We ran transition-state theory on HSE06-D3(BJ)//r²SCAN+rVV10 on MoF6 adsorbed on a full inhibitor layer of acetylacetone (enol) (bound by Hacac → C5H7O2* + H*; 0.7 per nm²) on a-SiO2 slab with 4.1 surface OH per nm² (1.45 nm² cell, gas at 10 Pa) (remark: not checked against measurements; one patch of a glass that a learned potential made; the slab has a lower form; with estimated vibrations) and found that its log10 of the equilibrium fractional coverage by the intact molecule, ignoring reactions (400 °C) is -6.6.